compound  case  method  unit cell dimension a [Å]  ⟨d_NN⟩ (dopant site, 12-fold coordination) [Å]  volume change per atom [%]
L12 CoPt₃  Ga_Pt defect, 8.33% Ga  GGA-PBEsol  3.824  2.696  -0.571